- gas-phase reaction Si3H8 + NH3 → SiH2(SiH3)(NH2) + SiH4: CCSD(T)//PBE0-D3(BJ) (remark: not checked against measurements) reaction enthalpy at 298 K -35.2 kJ/mol
- tetragonal TiAl₃ [I4/mmm], Nᵢ defect, NH₃/H₂ atmosphere at 1 bar per gas, in the absence of compound formation: PBEsol on rescaled r2SCAN geometries (remark: not checked against measurements; beyond the dilute limit, so only a formal value) log10 of the nitrogen solubility (atoms per host atom) at 100 °C 3.6, log10 of the nitrogen solubility (atoms per host atom) at 400 °C 2.5, log10 of the nitrogen solubility (atoms per host atom) at 800 °C 2.2
- wurtzite-structure AlN with 33.3% of its cation sites occupied by In, (0001)-oriented film at +1% biaxial strain, single Al₃₂In₁₆N₄₈ special quasirandom structure: r2SCAN+rVV10 (remark: this method missed its lab check) basal-plane high-frequency permittivity ε∞,11, 3 ∥ c 5.06, high-frequency dielectric constant parallel to the c axis 5.25
- gaseous Ga(CF3)⁻, doublet, anion of: (trifluoromethyl)gallium: ωB97X-D3(BJ) stockholder (Hirshfeld) charge on Ga -0.46 e, Hirshfeld charge on the CF₃ group -0.54 e, Hirshfeld spin population on the Ga atom 0.90, Hirshfeld spin on the CF3 fragment 0.10
- wurtzite AlN with Ca on 8.33% of the cation sites and Ti on 8.33% of the cation sites, (0001) film at 0% biaxial strain, one quasi-random Al40Ca4Ti4N48 cell: r2SCAN+rVV10 (remark: this method missed its lab check) kt² 8.6 %
- wurtzite-structure AlN with 50% of its cation sites occupied by Lu, zero stress, one Al₂₄Lu₂₄N₄₈ special quasirandom structure (SQS), single-domain: r2SCAN+rVV10 (remark: not checked against measurements) piezoelectric tensor component e33 2.72 C m⁻², piezoelectric tensor component e31 -0.74 C m⁻², piezoelectric tensor component e15 -0.16 C m⁻², piezoelectric modulus e31,f of a laterally clamped film -2.80 C m⁻²
- α-quartz SiO₂ [P3₂21], C_O–As_Si, charge 0, C1 symmetry, local vibrational mode: the highest of 2, mainly a stretch of O-C: DFT (r2SCAN) (remark: its lab check passed, but had no case like this) change in harmonic wavenumber when the defect's carbon-12 atom is replaced by carbon-13 -24.1 cm-1, harmonic isotopic shift on replacing ¹⁶O with ¹⁸O at a site 1.36 Å from the defect's C -27.6 cm-1
- CH₃F adsorbed on the silicon-terminated (021) face of the C49 polymorph of TiSi₂ (a axis shortest, b axis longest): detailed balance with unit sticking on optB88-vdW//rev-vdW-DF2 (remark: the same calculation in rev-vdW-DF2 missed its lab check on binding energies) desorption rate constant at 200 °C, log10(k/s⁻¹) 11.9, desorption rate constant at 300 °C, log10(k/s⁻¹) 12.1, desorption rate constant at 400 °C, log10(k/s⁻¹) 12.3
- NiAl(110) with 1.1 F per nm² on its terrace, etch step *AlF2 + *F → AlF3(g) (the Al is an adatom, and takes F from the terrace), in-plane supercell area: 0.92 nm2: rev-vdW-DF2//r2SCAN+rVV10 (remark: not checked against measurements; another form of the site takes a further ligand with no barrier) reaction energy to the separated products 1.11 eV, surface reaction energy before product desorption -0.20 eV, ΔE_reaction (product adsorbed, most stable form found) -0.74 eV
- ζ-Nb₂O₅, Taᵢ defect: r2SCAN with HSE06 band edges (remark: not converged with the cell's size; a lower state may be missing; spin-orbit coupling matters here, and is left out; a charge may not be stable; less sure for a partly filled d or f shell; the host's gap is unsure; the guest may have taken a host atom's site) (3+/+) CTL above the VBM 3.44 eV, (3+/+) CTL below the CBM 0.62 eV
- CH₃CHOH(ads) on F-precovered Mo(110) with an F areal density of 10.7 × 10^14 cm⁻², periodic surface cell of 1.12 square nanometres: rev-vdW-DF2 (remark: the layer rearranges into a higher form than its reference, and a lower one may exist; the layer has a lower arrangement that the search missed) q_Bader(ads) -0.30 e, adsorbate-induced work function change -0.58 eV, highest harmonic wavenumber of the adsorbate 3550 cm-1
- gas-phase dissociative ionization e⁻ + Fe(CO)3(NCMe) → Fe(CO)2(NCMe)⁺ + CO + 2 e⁻, NCMe: acetonitrile: B2GP-PLYP-D3(BJ)//ωB97X-D3(BJ) (remark: not checked against measurements; spin-contaminated) minimum energy thermochemically required for the reaction at 0 K 7.30 eV
- amorphous Al2O3 with 7.2 OH per nm², reaction [C2H5O]* + Mo(PhEt)2 → [C2H5O]Mo(PhEt)* + PhEt (Mo(PhEt)2 = bis(ethylbenzene)molybdenum) at a full inhibitor layer of ethanol (bound by EtOH + OH* → C2H5O* + H2O; 5.4 per nm²), less one molecule per cell,, 1.11 nm² cell: r2SCAN+rVV10 (remark: not checked against measurements; crowded by its periodic images; from a constrained structure, not a true saddle; one patch of a glass that a learned potential made; the slab has a lower form; the top may be a constrained point on the way into the layer) reaction barrier from the adsorbed state 3.06 eV
- pristine Ag(111), ordered monolayer of the phosphonic acid C12H27O3P (R-PO(OH)2 → RPO3H* + ½ H2, R = dodecyl), surface density 3.47 molecules per nm², 1 in each cell: rev-vdW-DF2 (remark: this kind of calculation missed its lab check; such tilts were far too large) angle between the chain axis and the surface normal 53 degrees
- gaseous La(vinyl)Cl, name: chloro(vinyl)lanthanum: ωB97M-V//ωB97X-D3(BJ) (remark: not checked against measurements) adiabatic EA with rearrangement of the anion 0.79 eV
- fluorinated wurtzite ZnO(0001), with 5.6 bridging F per nm²: PBEsol ΔSCF on r2SCAN+rVV10 geometries (remark: its lab check passed, but had no case like this; the slab has an unscreened polarization field; its calibration, in a metal, may not carry over) Zn 2p3/2 core-level binding energy of an interior atom about 5 Å below the surface (relative to vacuum, calibrated against one experimental peak) 1026.69 eV
- OH-terminated m-HfO₂(1̄11) (terminal OH: 2.3 nm⁻², bridging OH: 2.3 nm⁻²), O atom (bonded to C and Si, and to Hf of the surface; one of 2 alike) of intact adsorbed Si(nPr)(OMe)3, coverage = 0.76/nm2: r2SCAN+rVV10 bond distance R(O–C) 1.43 Å, bond distance R(O–Si) 1.81 Å, adsorbate–substrate bond distance d(O–Hf) 2.21 Å, vertical offset Δz from the highest non-H atom of the pre-adsorption surface 0.4 Å
- amorphous InGaZnO4 of low density (4.75 g/cm³), In atom (bonded to 5 O; 3.56 Å from the defect) at an O vacancy (charge 0; the missing O was bonded to 2 In and 1 Zn; nearest metals In at 1.8 Å, Zn at 2.2 Å, In at 2.5 Å, Ga at 3.3 Å and In at 3.6 Å): DFT (r2SCAN) (remark: not checked against measurements; a learned potential made the glass; includes a lasting rearrangement of the glass; with the core hole its sign may differ) In 1s binding energy shift in the initial-state approximation, relative to the In mean in the pristine film 0.33 eV, defect-induced initial-state shift in the In 1s binding energy of the same atom 0.18 eV
- β-Ga2O3 [C2/m], Cu on Ga's site, on the Ga site with 6 O neighbours at a mean 2.00 Å, net spin 2 μB at charge 0 and 1 μB at charge -1: hybrid DFT (HSE06) (0/-) CTL above the VBM 2.07 eV, (0/-) CTL below the CBM 2.14 eV
- bixbyite Sc₂O₃, Ga_Sc defect, lattice site of multiplicity 8 and Wyckoff letter a, bonded to 6 O, bond lengths averaging 2.12 Å: r2SCAN with HSE06 band edges (remark: a lower state may be missing) highest stable charge state 0.00 e, minimum stable charge q_min -2 e
- ReBe2 [P63/mmc], (0001) top surface, current in that plane and perpendicular to [11-20], single crystal with fully diffuse surfaces: r2SCAN + a Boltzmann size-effect model (remark: not checked against measurements; its bulk resistivity comes from a calculation that missed its lab check) ρ_film (5 nm, 295 K) 25.7 μΩ cm, ρ_film (10 nm, 295 K) 21.6 μΩ cm, ρ_film (20 nm, 295 K) 19.4 μΩ cm
- Heusler ScNi2Sn [Fm-3m], r2SCAN structure: hybrid DFT (HSE06) vF (Fermi-surface average) 5.78 ×10⁵ m/s
- reaction Pd(OH)(g) + e⁻ → Pd⁺(g) + OH⁻(g) + e⁻: ωB97M-V//ωB97X-D3(BJ) (remark: not checked against measurements) minimum energy thermochemically required for the reaction at 0 K 8.76 eV
- clean anatase TiO₂(101), reaction Ti(acac)* + Hacac(g) → Ti(acac)2* + H* (on O) at a top Ti atom (originally bonded to 5 O), in-plane supercell area: 1.55 nm2: RPBE//r2SCAN+rVV10 (remark: not checked against measurements; a state may be metastable) ΔE_rxn for the ligand-uptake step 0.32 eV